First-principles data

Calculations on the reaction Si-H + H2O → Si-OH + H2 of one molecule with one Si-H bond in hydrogenated amorphous silicon carbide (SiC:H) with 42% H (modelled as Si40C44H60) (at one 1.48 Å bond picked as typical, with the attacked Si bonded to H at 1.48, C at 1.85, C at 1.87 and C at 1.89 Å, and the leaving H to 1 Si) with r2SCAN on r2SCAN+rVV10 geometries (remark: not checked against measurements; the glass is a bond-switching model) yield an energy of the molecule beside the bond before it reacts (relative to the free gas and the empty glass) of -0.14 eV. With rev-vdW-DF2 on r2SCAN+rVV10 geometries, we obtain for the reaction P-O + H2 → P-H + H-O of one molecule with one P-O bond in phosphosilicate glass (P/Si molar ratio 0.125, simulated as Si32P4O74) (at a single typical bond 1.57 Å long, where the attacked phosphorus has 4 P–O bonds and the leaving oxygen has 1 O–P and 1 O–Si bonds 153° apart) (remark: not checked against measurements; the glass is a bond-switching model) an energy of the molecule beside the bond before it reacts (relative to the free gas and the empty glass) of -0.14 eV.